Simulation summary

ScPdSn [P63mc] was studied in PET-MAD-S 1.6 (machine-learned potential), where its formation energy equals -0.89 eV per atom.
Within r2SCAN, InTaTe4 [P2/c] is found to have a formation energy of -0.25 eV per atom.
Sn3TeS2Se3 [P3m1] was studied in HSE06 (remark: doubtful: it includes the strain energy of another functional's geometry), where its formation energy equals -0.31 eV per atom.
lithium niobate (LiNbO3) [P-1] was studied in r2SCAN+D3(BJ), where its formation energy equals -2.76 eV per atom. In experiments on LiNbO3 (R3c), the formation enthalpy is -1338 kJ/mol.
RhCu2Ag2 [C2/m] was studied in r2SCAN, where its formation energy equals 0.17 eV per atom.
K2AuCoO4 [Pm] was studied in PBEsol, where its formation energy equals -1.05 eV per atom.
Al4S4TeSe [Imm2] was studied in HSE06 (remark: doubtful: it includes the strain energy of another functional's geometry), where its formation energy equals -1.06 eV per atom.
K4PdPtH4 [Cmmm] was studied in optB88-vdW, where its formation energy equals -0.36 eV per atom.
Within BLYP, Ta2Nb2Ru [I4/mmm] is found to have a formation energy of -0.22 eV per atom.
Within HSE06, Sn4Se3Te [Cmmm] is found to have a formation energy of -0.35 eV per atom.
Within r2SCAN, B2NP [Pmc21] is found to have a formation energy of -0.43 eV per atom.
Ba2LaPt3Sn3 [R32] was studied in MS-PBEl, where its formation energy equals -0.82 eV per atom.